Simulation summary

| formula | symmetry | system | theory | remark | effective phonon energy (charge +2, along the +2/+1 configuration coordinate) [meV] | relaxation energy (charge +1, from the geometry of charge +2) [eV] | Huang Rhys factor (charge +1, from the geometry of charge +2) | effective phonon energy (charge +1, along the +2/+1 configuration coordinate) [meV] | emission width at 0 K (electron capture at charge +2) [eV] |
|---|---|---|---|---|---|---|---|---|---|
| monoclinic HfO2 | P2_1/c | cadmium incorporated on the hafnium sublattice (Cd_Hf), net spin 2 μB at charge +2 and 1 μB at charge +1 | DD-r2SCAN | the same atoms are lower as another defect; such values missed their lab check | 26 | 1.25 | 36 | 29 | 0.49 |